Formula & Symmetry & Case & Functional & Remark & Highest power factor normalised by the relaxation time at 300 K [×10¹⁰ W/(m K² s)] & Highest power factor normalised by the relaxation time at 600 K [×10¹⁰ W/(m K² s)] & Highest power factor normalised by the relaxation time at 900 K [×10¹⁰ W/(m K² s)] \\
\hline
rock-salt scandium nitride & Fm$\bar{3}$m & electrons in the conduction band & r2SCAN + SOC & The undoped crystal's own electrons and holes change the coefficient by 10 μV/K or more up to 10¹⁹ per cm³ at 600 K and up to 10¹⁹ at 900 K, and the second set's often at heavier doping and lower temperature too. Those values hang on the gap, and on giving electrons and holes the same relaxation time. r2SCAN usually makes a gap too narrow. HSE06 gives these bands a gap of 0.91 eV & 10 & 28 & 49 \\